Relaxed structures from a DFT study of interstitial Pd at the perfect screw dislocation in Ge (Fd-3m)

They can include metastable forms and reference structures, such as a clean host or a free molecule. Learned potentials proposed many of the starting structures, and made any amorphous part.

The defect in the dipole's cell (Ge576Pd), relaxed in r2SCAN:
577
Lattice="21.2816 -19.7002 2.0054 20.7081 19.7002 -2.014 0 0 16.0607" pbc="T T T"
Ge 30.169 10.258 -0.986
Ge 27.836 9.482 -0.76
Ge 13.867 6.904 -0.661
Ge 13.872 9.362 -0.728
Ge 16.189 10.204 -0.587
Ge 23.173 10.287 -0.56
Ge 16.188 12.663 -0.559
Ge 25.486 13.593 -0.601
Ge 18.553 6.137 -0.487
Ge 25.52 6.194 -0.549
Ge 20.867 6.982 -0.473
Ge 20.857 9.441 -0.521
Ge 23.166 12.748 -0.514
Ge 18.504 13.502 -0.478
Ge 18.585 3.68 -0.339
Ge 18.481 15.959 -0.349
Ge 20.786 16.819 -0.321
Ge 20.724 19.275 -0.069
Ge 14.191 -0.474 0.05
Ge 16.449 0.379 -0.032
Ge 40.823 0.397 -0.015
Ge 5.841 0.473 0.082
Ge 33.936 2.634 0.229
Ge 30.091 0.541 0.29
Ge 36.182 3.623 0.273
Ge 25.754 -3.665 0.409
Ge 14.116 -2.938 0.375
Ge 5.718 2.922 0.369
Ge 28.073 -2.818 0.552
Ge 8.05 3.671 0.626
Ge 11.837 -3.874 0.671
Ge 8.047 6.151 0.73
Ge 11.825 -6.294 0.753
Ge 30.462 -6.97 0.865
Ge 31.345 6.984 0.926
Ge 10.36 9.421 1.007
Ge 31.353 9.443 0.972
Ge 9.47 -6.981 1.093
Ge 10.361 6.954 1.088
Ge 32.777 -6.167 1.218
Ge 28.993 6.282 1.24
Ge 12.697 10.196 1.231
Ge 32.779 -3.687 1.313
Ge 28.978 3.862 1.335
Ge 26.676 10.291 1.298
Ge 7.064 -2.77 1.441
Ge 12.754 2.799 1.404
Ge 15.051 6.106 1.396
Ge 17.362 9.4 1.438
Ge 24.35 9.471 1.429
Ge 26.674 12.76 1.353
Ge 15.013 13.486 1.433
Ge 22.041 6.166 1.542
Ge 17.371 6.941 1.492
Ge 24.356 7.012 1.468
Ge 19.68 10.241 1.485
Ge 19.67 12.698 1.525
Ge 21.983 13.545 1.518
Ge 4.75 -3.639 1.562
Ge 35.106 -2.92 1.569
Ge 26.7 2.921 1.605
Ge 15.072 3.645 1.55
Ge 10.757 -0.566 1.673
Ge 19.761 2.855 1.704
Ge 22.067 3.706 1.684
Ge 21.952 16.002 1.657
Ge 34.973 -0.447 1.841
Ge 37.326 0.348 1.938
Ge 26.636 0.455 1.913
Ge 17.542 -0.455 2.037
Ge 24.378 -0.4 1.995
Ge 2.296 0.438 1.981
Ge 12.973 0.37 1.964
Ge 19.843 0.401 1.984
Ge 6.977 -0.337 2.113
Ge 20.04 -16.847 2.263
Ge 22.348 -15.987 2.294
Ge 22.238 -3.7 2.303
Ge 17.596 -2.912 2.278
Ge 24.544 -2.846 2.346
Ge 37.26 2.799 2.31
Ge 22.32 -13.528 2.431
Ge 19.956 -7.002 2.439
Ge 22.27 -6.157 2.448
Ge 15.288 -3.755 2.384
Ge 4.548 3.741 2.383
Ge 17.657 -12.766 2.472
Ge 24.635 -12.686 2.508
Ge 17.65 -10.304 2.528
Ge 24.634 -10.225 2.543
Ge 19.968 -9.461 2.482
Ge 15.301 -6.212 2.525
Pd 34.62 2.482 2.523
Ge 15.34 -13.615 2.567
Ge 26.956 -6.922 2.618
Ge 10.626 -2.89 2.616
Ge 12.982 -9.495 2.744
Ge 26.951 -9.381 2.683
Ge 12.988 -7.044 2.747
Ge 29.312 -3.651 2.688
Ge 29.294 -6.125 2.809
Ge 9.203 3.008 2.76
Ge 30.092 0.591 2.931
Ge 32.473 3.71 2.86
Ge 32.524 6.148 2.873
Ge 9.106 0.599 3.045
Ge 30.171 10.277 3.038
Ge 33.981 -7.05 3.226
Ge 8.298 -6.125 3.171
Ge 11.55 6.115 3.167
Ge 8.316 -3.651 3.284
Ge 31.625 -2.887 3.342
Ge 30.16 2.992 3.267
Ge 11.554 3.644 3.313
Ge 27.84 7.024 3.309
Ge 13.865 9.399 3.292
Ge 27.842 9.484 3.288
Ge 13.874 6.933 3.361
Ge 16.19 10.215 3.427
Ge 25.485 13.578 3.399
Ge 18.548 6.127 3.523
Ge 25.519 6.2 3.475
Ge 20.863 6.973 3.537
Ge 20.856 9.432 3.489
Ge 23.173 10.276 3.451
Ge 16.181 12.675 3.454
Ge 23.167 12.736 3.496
Ge 18.497 13.513 3.538
Ge 36.282 -3.754 3.567
Ge 3.547 -2.838 3.63
Ge 16.265 2.817 3.617
Ge 25.535 3.742 3.607
Ge 38.593 -2.918 3.679
Ge 23.233 2.891 3.716
Ge 18.577 3.668 3.67
Ge 18.473 15.972 3.67
Ge 20.779 16.824 3.699
Ge 38.542 -0.46 3.911
Ge 27.964 -0.346 3.868
Ge 3.383 -0.393 3.979
Ge 21.007 -0.423 4.022
Ge 16.311 0.371 3.989
Ge 23.29 0.436 3.992
Ge 40.841 0.398 3.975
Ge 33.932 0.451 4.041
Ge 20.699 19.279 3.976
Ge 13.992 -0.49 4.099
Ge 5.64 0.461 4.063
Ge 23.528 -16.809 4.27
Ge 18.867 -16.019 4.319
Ge 18.765 -3.733 4.303
Ge 21.071 -2.879 4.278
Ge 31.749 -0.563 4.291
Ge 18.79 -6.191 4.44
Ge 25.743 -3.643 4.421
Ge 14.114 -2.938 4.388
Ge 5.716 2.923 4.386
Ge 18.826 -13.559 4.465
Ge 25.809 -13.502 4.518
Ge 21.149 -12.723 4.451
Ge 21.14 -10.261 4.494
Ge 23.46 -9.418 4.535
Ge 16.475 -7.031 4.519
Ge 23.453 -6.956 4.482
Ge 28.06 -2.781 4.537
Ge 35.976 3.671 4.491
Ge 14.156 -12.797 4.633
Ge 16.478 -9.492 4.553
Ge 25.773 -6.111 4.578
Ge 11.781 -3.686 4.646
Ge 28.13 -12.686 4.692
Ge 14.163 -10.338 4.696
Ge 28.13 -10.229 4.706
Ge 7.995 3.86 4.682
Ge 11.78 -6.164 4.754
Ge 8.002 6.28 4.76
Ge 30.467 -6.983 4.886
Ge 33.598 2.873 4.875
Ge 31.334 6.991 4.931
Ge 30.459 -9.445 4.961
Ge 10.365 9.429 5.022
Ge 31.345 9.448 4.994
Ge 9.464 -6.958 5.12
Ge 10.357 6.968 5.096
Ge 32.821 -6.29 5.219
Ge 32.831 -3.868 5.291
Ge 29.03 6.157 5.272
Ge 12.694 10.212 5.275
Ge 26.657 10.318 5.312
Ge 7.077 -2.815 5.42
Ge 12.767 2.76 5.45
Ge 29.018 3.676 5.386
Ge 15.051 6.089 5.408
Ge 17.365 9.393 5.447
Ge 24.343 9.472 5.447
Ge 26.657 12.774 5.373
Ge 17.372 6.932 5.505
Ge 24.346 7.012 5.485
Ge 19.684 10.237 5.495
Ge 19.677 12.697 5.531
Ge 15.015 13.488 5.457
Ge 21.993 13.547 5.527
Ge 4.759 -3.662 5.561
Ge 35.111 -2.926 5.572
Ge 26.694 2.919 5.628
Ge 15.083 3.622 5.568
Ge 22.033 6.169 5.556
Ge 9.076 0.551 5.685
Ge 19.752 2.857 5.715
Ge 22.056 3.711 5.696
Ge 21.967 16.007 5.663
Ge 35.19 -0.458 5.9
Ge 26.832 0.47 5.9
Ge 17.537 -0.458 6.001
Ge 6.861 -0.387 5.974
Ge 24.513 -0.391 6.007
Ge 2.292 0.435 6.048
Ge 19.82 0.401 5.971
Ge 37.452 0.372 5.982
Ge 12.857 0.326 6.128
Ge 20.05 -16.849 6.279
Ge 22.356 -15.995 6.299
Ge 22.247 -3.69 6.322
Ge 17.588 -2.912 6.284
Ge 37.276 2.81 6.345
Ge 22.328 -13.535 6.444
Ge 15.284 -3.76 6.402
Ge 24.559 -2.838 6.373
Ge 4.544 3.741 6.395
Ge 17.649 -12.752 6.501
Ge 24.643 -12.691 6.522
Ge 17.648 -10.293 6.549
Ge 19.967 -9.454 6.503
Ge 19.96 -6.994 6.459
Ge 15.301 -6.218 6.532
Ge 22.276 -6.15 6.466
Ge 15.322 -13.576 6.615
Ge 24.634 -10.232 6.557
Ge 26.951 -6.95 6.625
Ge 9.208 2.875 6.625
Ge 12.976 -9.494 6.727
Ge 26.959 -9.417 6.69
Ge 12.979 -7.034 6.71
Ge 29.272 -3.658 6.673
Ge 29.275 -6.13 6.817
Ge 10.628 -3.019 6.78
Ge 31.717 -0.598 6.936
Ge 32.417 3.737 6.934
Ge 32.501 6.19 6.896
Ge 10.728 -0.61 7.062
Ge 30.164 10.272 7.056
Ge 8.277 -6.119 7.198
Ge 31.624 -3.013 7.215
Ge 11.531 6.108 7.174
Ge 33.976 -7.031 7.29
Ge 8.277 -3.652 7.334
Ge 11.516 3.635 7.295
Ge 27.826 7.036 7.276
Ge 13.873 9.36 7.299
Ge 27.833 9.487 7.274
Ge 30.132 2.894 7.446
Ge 13.868 6.902 7.367
Ge 16.192 10.198 7.436
Ge 25.488 13.592 7.428
Ge 18.554 6.137 7.542
Ge 25.516 6.196 7.484
Ge 20.858 9.439 7.507
Ge 23.175 10.286 7.469
Ge 16.193 12.655 7.459
Ge 23.168 12.747 7.515
Ge 18.507 13.5 7.546
Ge 36.277 -3.753 7.578
Ge 3.572 -2.842 7.632
Ge 16.282 2.825 7.644
Ge 25.525 3.739 7.63
Ge 20.869 6.98 7.556
Ge 38.585 -2.914 7.704
Ge 23.222 2.891 7.724
Ge 18.587 3.679 7.691
Ge 18.487 15.958 7.673
Ge 20.791 16.818 7.704
Ge 33.852 0.338 7.854
Ge 38.537 -0.46 7.983
Ge 3.529 -0.393 7.997
Ge 20.981 -0.423 8.011
Ge 27.85 -0.386 8.035
Ge 16.45 0.379 7.998
Ge 23.282 0.434 7.96
Ge 40.818 0.404 8.02
Ge 20.733 19.273 7.954
Ge 14.193 -0.474 8.08
Ge 5.845 0.472 8.109
Ge 23.518 -16.807 8.295
Ge 18.87 -16.021 8.317
Ge 18.757 -3.726 8.315
Ge 21.063 -2.876 8.29
Ge 30.065 0.553 8.333
Ge 25.75 -3.665 8.44
Ge 14.117 -2.937 8.405
Ge 5.725 2.921 8.394
Ge 36.074 3.626 8.419
Ge 18.839 -13.564 8.472
Ge 25.811 -13.501 8.542
Ge 21.153 -12.721 8.46
Ge 21.143 -10.263 8.506
Ge 23.46 -9.421 8.548
Ge 16.467 -7.026 8.538
Ge 23.451 -6.962 8.498
Ge 18.782 -6.185 8.455
Ge 16.472 -9.484 8.574
Ge 25.772 -6.127 8.591
Ge 28.068 -2.817 8.584
Ge 33.765 2.754 8.629
Ge 14.141 -12.752 8.668
Ge 14.142 -10.289 8.721
Ge 11.837 -3.873 8.701
Ge 8.055 3.671 8.653
Ge 28.124 -12.665 8.759
Ge 28.126 -10.212 8.752
Ge 11.826 -6.293 8.784
Ge 8.049 6.149 8.759
Ge 30.462 -6.971 8.895
Ge 30.463 -9.439 8.977
Ge 31.332 7.01 8.97
Ge 10.361 9.418 9.036
Ge 31.347 9.464 9.019
Ge 9.468 -6.972 9.13
Ge 10.362 6.952 9.117
Ge 32.778 -6.17 9.247
Ge 32.778 -3.691 9.343
Ge 28.983 6.292 9.276
Ge 12.697 10.19 9.259
Ge 26.673 10.295 9.331
Ge 12.755 2.799 9.434
Ge 28.951 3.873 9.384
Ge 15.051 6.107 9.426
Ge 26.673 12.763 9.385
Ge 7.066 -2.772 9.47
Ge 17.371 6.941 9.522
Ge 24.354 7.014 9.501
Ge 17.362 9.4 9.467
Ge 24.348 9.473 9.461
Ge 19.68 10.239 9.512
Ge 15.021 13.46 9.452
Ge 21.984 13.544 9.546
Ge 4.752 -3.64 9.591
Ge 35.111 -2.939 9.595
Ge 26.684 2.922 9.648
Ge 15.072 3.645 9.58
Ge 22.04 6.167 9.574
Ge 19.672 12.696 9.551
Ge 10.757 -0.566 9.703
Ge 19.759 2.856 9.736
Ge 22.063 3.707 9.717
Ge 21.954 16.002 9.685
Ge 34.985 -0.488 9.878
Ge 24.373 -0.4 10.029
Ge 2.304 0.438 10.005
Ge 12.974 0.371 9.994
Ge 19.843 0.403 10.015
Ge 37.308 0.371 9.993
Ge 26.63 0.455 9.951
Ge 17.543 -0.454 10.068
Ge 6.979 -0.337 10.141
Ge 20.042 -16.841 10.291
Ge 22.349 -15.985 10.318
Ge 22.236 -3.701 10.334
Ge 17.596 -2.91 10.309
Ge 15.289 -3.753 10.415
Ge 24.541 -2.846 10.378
Ge 37.261 2.821 10.368
Ge 4.559 3.742 10.406
Ge 22.322 -13.527 10.46
Ge 17.655 -12.766 10.507
Ge 24.636 -12.686 10.537
Ge 19.966 -9.462 10.514
Ge 19.955 -7.002 10.469
Ge 22.269 -6.158 10.479
Ge 15.333 -13.605 10.608
Ge 17.647 -10.304 10.56
Ge 24.634 -10.225 10.572
Ge 26.955 -6.924 10.648
Ge 15.301 -6.209 10.557
Ge 10.626 -2.889 10.647
Ge 26.951 -9.382 10.713
Ge 29.308 -3.656 10.717
Ge 32.545 3.64 10.741
Ge 12.98 -9.485 10.783
Ge 12.987 -7.037 10.781
Ge 29.293 -6.129 10.839
Ge 9.203 3.008 10.79
Ge 32.541 6.113 10.871
Ge 30.091 0.595 10.966
Ge 9.107 0.599 11.076
Ge 30.166 10.285 11.078
Ge 8.296 -6.12 11.207
Ge 11.55 6.114 11.198
Ge 33.982 -7.058 11.252
Ge 8.315 -3.647 11.318
Ge 30.191 3.003 11.279
Ge 11.554 3.643 11.344
Ge 27.836 7.029 11.346
Ge 13.864 9.397 11.323
Ge 27.838 9.489 11.322
Ge 31.621 -2.902 11.371
Ge 13.873 6.932 11.391
Ge 25.482 13.58 11.432
Ge 25.517 6.203 11.509
Ge 20.853 9.434 11.52
Ge 16.19 10.211 11.458
Ge 23.17 10.278 11.483
Ge 16.182 12.67 11.486
Ge 23.165 12.738 11.528
Ge 36.302 -3.79 11.577
Ge 16.263 2.818 11.648
Ge 25.526 3.745 11.646
Ge 18.546 6.13 11.555
Ge 20.861 6.975 11.568
Ge 18.5 13.506 11.564
Ge 38.603 -2.927 11.7
Ge 3.549 -2.838 11.658
Ge 18.574 3.67 11.702
Ge 18.479 15.963 11.694
Ge 20.781 16.822 11.728
Ge 23.227 2.891 11.751
Ge 38.562 -0.47 11.926
Ge 27.966 -0.346 11.902
Ge 3.386 -0.394 12.006
Ge 16.311 0.372 12.02
Ge 23.287 0.436 12.026
Ge 33.968 0.364 12.013
Ge 40.858 0.396 11.997
Ge 20.707 19.277 12.002
Ge 13.992 -0.489 12.13
Ge 21.005 -0.423 12.055
Ge 5.642 0.461 12.091
Ge 23.542 -16.809 12.288
Ge 18.869 -16.03 12.337
Ge 18.765 -3.733 12.334
Ge 21.07 -2.879 12.31
Ge 31.754 -0.58 12.308
Ge 14.114 -2.936 12.42
Ge 5.715 2.923 12.416
Ge 36.071 3.634 12.444
Ge 18.835 -13.57 12.49
Ge 25.811 -13.503 12.546
Ge 21.152 -12.722 12.479
Ge 21.141 -10.261 12.524
Ge 23.453 -6.956 12.512
Ge 18.79 -6.191 12.471
Ge 25.743 -3.644 12.451
Ge 16.479 -9.49 12.586
Ge 23.46 -9.418 12.565
Ge 16.475 -7.03 12.551
Ge 25.773 -6.111 12.609
Ge 28.061 -2.782 12.568
Ge 33.747 2.79 12.639
Ge 14.162 -12.788 12.668
Ge 28.131 -12.688 12.721
Ge 14.163 -10.331 12.733
Ge 28.13 -10.231 12.736
Ge 11.78 -3.682 12.678
Ge 7.994 3.86 12.713
Ge 11.779 -6.16 12.788
Ge 8.002 6.28 12.791
Ge 30.466 -6.99 12.916
Ge 30.458 -9.45 12.99
Ge 31.354 6.955 12.95
Ge 31.354 9.424 13.012
Ge 10.357 6.967 13.127
Ge 10.364 9.428 13.053
Ge 9.462 -6.952 13.158
Ge 32.821 -6.305 13.246
Ge 32.832 -3.887 13.315
Ge 29.038 6.152 13.298
Ge 12.693 10.209 13.307
Ge 26.654 10.32 13.346
Ge 29.039 3.671 13.411
Ge 15.05 6.091 13.44
Ge 26.655 12.776 13.405
Ge 7.075 -2.812 13.453
Ge 12.765 2.761 13.482
Ge 17.37 6.935 13.539
Ge 24.343 7.014 13.518
Ge 17.363 9.397 13.482
Ge 24.34 9.474 13.478
Ge 19.682 10.239 13.528
Ge 15.015 13.479 13.492
Ge 4.757 -3.66 13.593
Ge 35.133 -2.999 13.578
Ge 15.081 3.623 13.6
Ge 22.031 6.17 13.588
Ge 19.674 12.699 13.565
Ge 21.99 13.548 13.559
Ge 9.075 0.552 13.717
Ge 19.749 2.857 13.747
Ge 26.706 2.918 13.652
Ge 22.052 3.712 13.729
Ge 21.964 16.008 13.697
Ge 35.237 -0.561 13.852
Ge 26.834 0.469 13.932
Ge 17.535 -0.458 14.032
Ge 6.858 -0.385 14.007
Ge 24.515 -0.392 14.038
Ge 37.475 0.341 13.992
Ge 19.818 0.402 14.002
Ge 2.296 0.435 14.077
Ge 12.856 0.326 14.159
Ge 20.091 -16.849 14.278
Ge 22.384 -15.994 14.316
Ge 17.587 -2.912 14.315
Ge 37.373 2.79 14.3
Ge 15.283 -3.761 14.433
Ge 22.248 -3.691 14.353
Ge 24.561 -2.839 14.404
Ge 4.544 3.74 14.427
Ge 22.333 -13.535 14.471
Ge 17.659 -12.759 14.525
Ge 19.969 -9.455 14.532
Ge 19.961 -6.996 14.489
Ge 22.277 -6.15 14.496
Ge 15.341 -13.603 14.633
Ge 24.646 -12.691 14.552
Ge 17.651 -10.298 14.578
Ge 24.635 -10.233 14.586
Ge 15.3 -6.218 14.563
Ge 26.96 -9.418 14.72
Ge 12.977 -7.033 14.741
Ge 26.95 -6.953 14.655
Ge 29.272 -3.667 14.701
Ge 9.204 2.875 14.658
Ge 12.977 -9.494 14.759
Ge 29.273 -6.136 14.846
Ge 10.627 -3.018 14.811
Ge 32.461 3.667 14.759
Ge 31.726 -0.624 14.932
Ge 32.526 6.136 14.908
Ge 10.727 -0.609 15.094
Ge 8.274 -6.116 15.232
Ge 31.624 -3.029 15.238
Ge 11.529 6.109 15.206
Ge 33.975 -7.034 15.322
Ge 11.514 3.636 15.327
Ge 27.832 7.03 15.303
Ge 8.275 -3.648 15.367
Ge 30.181 2.876 15.452
Ge 36.279 -3.764 15.619
Ge 38.591 -2.934 15.728
Ge 3.568 -2.841 15.665
Ge 16.281 2.825 15.675
Ge 25.532 3.737 15.654
Ge 33.916 0.229 15.757
Ge 23.226 2.89 15.751
Ge 38.553 -0.487 15.996
Ge 3.525 -0.392 16.031
Ge 20.981 -0.424 16.041
Ge 23.281 0.433 15.989
Ge 27.866 -0.387 16.062
Ge 23.519 -16.807 16.326
Ge 18.935 -16.025 16.313
Ge 18.757 -3.727 16.345
Ge 21.063 -2.877 16.32
Ge 18.848 -13.569 16.498
Ge 21.159 -12.72 16.488
Ge 21.147 -10.262 16.536
Ge 23.453 -6.961 16.528
Ge 18.782 -6.187 16.485
Ge 25.811 -13.501 16.573
Ge 16.473 -9.489 16.602
Ge 23.463 -9.42 16.578
Ge 16.466 -7.03 16.567
Ge 25.773 -6.126 16.621
Ge 14.154 -12.772 16.682
Ge 14.145 -10.303 16.744
Ge 28.124 -12.665 16.79
Ge 28.126 -10.212 16.783
Ge 30.463 -9.438 17.008
